ωB97M-V/SMD//B3LYP-D4 with no outer waters predicts that aqueous-phase [VCl5(H2O)]− (geometry: octahedral, multiplicity: 2) has an IAO net charge q(V) of 1.17 e, a mean q_IAO per Cl ligand of -0.46 e, an intrinsic atomic orbital (IAO) charge of the aqua ligand of 0.15 e, an intrinsic atomic orbital (IAO) charge of the most positive hydrogen of 0.431 e and an integrated spin density on V of 1.07.